Calculated properties

tetragonal (P42/nmc) HfO2 with La on 3.12% of the cation sites, Gd on 3.12% of the cation sites and compensating vacancies on 1.56% of the O sites, stress-free, one quasi-random Hf30LaGdO63 cell by LDA (remark: the same calculation in r2SCAN+rVV10 missed its lab check; the tetragonal cell is distorted, and is tetragonal only on average) → energy relative to the polar orthorhombic Pca2_1 phase 13.3 meV per formula unit
InGaZnO4 in the amorphous state, O atom (neighbours Ga at 1.86 Å (which has 5 O), Ga at 1.88 Å (4 O), In at 2.31 Å (4 O), In at 2.42 Å (6 O); 3.77 Å from the defect) at an O vacancy (charge 0; the missing O was bonded to 3 In and 1 Zn; nearest metals In at 1.7 Å, Zn at 1.7 Å, In at 2.3 Å, In at 2.6 Å and Ga at 3.6 Å) by LAK on r²SCAN geometries (remark: such values missed their lab check; a learned potential made the glass) → C_Q (e²qQ/h) of ¹⁷O -1.38 MHz, η (EFG) 0.89
gaseous IrMe(CO)2⁻, doublet, anion of: dicarbonyl(methyl)iridium by ωB97X-D3(BJ) → ZPE 1.376 eV
an isolated pair of neutral Mo and La atoms, lowest electronic state found, relative to the separate atoms by scalar-relativistic CCSD(T) (remark: not checked against measurements) → interatomic potential energy U(r) at r = 0.35 Å 8858.2 eV, interatomic potential energy U(r) at r = 0.4 Å 6104.4 eV, interatomic potential energy U(r) at r = 0.45 Å 4396.0 eV, interatomic potential energy U(r) at r = 0.5 Å 3254.6 eV, interatomic potential energy U(r) at r = 0.6 Å 1848.0 eV, interatomic potential energy U(r) at r = 0.7 Å 1066.5 eV
the gas-phase reaction Si(NHiPr)(OMe)3 → SiH(OMe)3 + HN=CMe2 by PBE0-D3(BJ) (remark: not checked against measurements) → one-step activation enthalpy at 298 K 291.8 kJ/mol, ΔS‡ (298 K, 1 bar), one step -22 J/(mol K)
beta-Si3N4 (space group P63/m), Al on Si's site, charge -1, no free-carrier scattering, averaged over directions by PBEsol (partly with r²SCAN force constants) + T-matrix and Boltzmann transport (remark: the same calculation in r2SCAN missed its lab check on dopants that give free carriers; the defect's scattering is probably a little low; this method makes the pure crystal's conductivity far too high; a defect's relative effect may be much too large) → critical defect concentration for a 10% drop in κL at 300 K 4e+19 per cm³, critical defect concentration for a 50% drop in κL at 300 K 6.7e+20 per cm³
the gas-phase dissociation AlH3(NH3)⁺ → AlH2(NH3) + H⁺ by ωB97M-V//ωB97X-D3(BJ) (remark: not checked against measurements) → energy change on dissociation at 0 K 8.38 eV
aqueous-phase conversion of [Ru(H2O)6]³⁺ to [Ru(C6H12NO4)(H2O)2]²⁺ by uptake of C6H12NO4⁻ and loss of 4 H2O, ligand, in any protonation state: bicinate by ωB97M-V/SMD//B3LYP-D4 with no outer waters (remark: this method missed its lab check; the method's mean absolute error on like measurements is 8.1 log units) → log K for binding at 25 °C 32.4, standard-state reaction Gibbs free energy (25 °C) -184.7 kJ/mol
sapphire (aluminum(III) oxide), Sn_Al, energetically preferred configuration in each charge state by r2SCAN (remark: not checked against measurements) → lowest principal value of the force dipole tensor at defect charge q = +1, Fermi level at the top of the valence band (positive when it dilates the crystal) 12.7 eV, intermediate principal value of the elastic dipole tensor (positive = expansive) for charge state +1, Fermi level at the VBM 12.7 eV, highest principal component of the elastic dipole tensor, P_max (charge state +1, Fermi level at the valence band maximum, positive for expansion of the host) 18.7 eV
uncovered Ru(0001) vs. NH2/NH-terminated amorphous Si3N4 (4.3 and 4.3 per nm² respectively), initial uptake of bis(ethylcyclopentadienyl)ruthenium after the inhibitor 1,3-dimethylimidazol-2-ylidene (100 Pa; a layer with a one-molecule gap in each cell wherever it stays), precursor pressure of 10 Pa by transition-state theory on rev-vdW-DF2//r²SCAN+rVV10 (no better than guessing on published processes) (remark: this method missed its lab check on sticking probabilities; first steps on ideal surfaces, not a film's selectivity; one patch of a glass that a learned potential made; the slab has a lower form; this approach missed its lab check on selectivity; uptake on Ru(0001) is rough; uptake on Si3N4 is rough) → log10 of the uptake rate ratio of Ru(0001) to Si3N4 at 150 °C 17.2, log10 of the uptake rate ratio of Ru(0001) to Si3N4 at 250 °C 13.9, log10 of the uptake rate ratio of Ru(0001) to Si3N4 at 350 °C 11.6
HfO2:Tm (Pca2₁, 12.5% cation-site substitution, 3.12% of O sites vacant for charge balance), at zero stress, single quasirandom Hf28Tm4O62 supercell without domain walls, tensor axes: 1 long axis, 3 along P (P = 0 in fluorite) by r²SCAN+rVV10 (remark: not checked against measurements) → elastic stiffness C44 80 GPa, elastic stiffness C55 62 GPa, elastic stiffness C66 107 GPa
the reaction SiCl3N(CH3)2* → SiCl2N(CH3)2* + Cl* on Co/Si-terminated CoSi2(110) by r²SCAN+rVV10//rev-vdW-DF2 (remark: the same calculation in rev-vdW-DF2 missed its lab check) → forward activation barrier from the adsorbed reactant 0.36 eV, apparent activation energy relative to the gas-phase reactant -0.45 eV
manganese at the Σ5 (310)[001] symmetric tilt grain boundary in fcc rhodium, one solute per 0.91 nm² of boundary area by PBEsol (remark: the same calculation in r2SCAN missed its lab check) → impurity segregation energy from substitutional solution in bulk rhodium, energetically most favourable site (negative if bound) 0.07 eV
reaction acac* → CH3C(O)CHC(CH2)O* + H* on Si-terminated IrSi(011) (axes b < a < c), acac: acetylacetonate by rev-vdW-DF2 (remark: this method missed its lab check) → forward activation barrier from the adsorbed reactant 0.46 eV
Ca2MgPd2 (space group Immm), (010) top surface, current in that plane and perpendicular to [100], single crystal with fully diffuse surfaces by r²SCAN + a Boltzmann size-effect model (remark: not checked against measurements; its bulk resistivity comes from a calculation that missed its lab check) → electrical resistivity as a 5 nm thin film at 295 K 21.3 μΩ cm, electrical resistivity as a 10 nm thin film at 295 K 15.3 μΩ cm, electrical resistivity as a 20 nm thin film at 295 K 11.9 μΩ cm
intermediate in the aqueous cleavage of the Si-O bond of Si(C3H7)(OH)2-OSiH3 (a cluster model of a low-k film or a silane's monolayer) by F⁻, 3 further explicit waters, etchant at 1 mol/L, associative path; at this point: adduct by B3LYP-D4/C-PCM → Si(central)–O(leaving) bond length 1.733 Å, new Si–F bond length 1.854 Å, bond angle between the newly attached and departing groups 172 degrees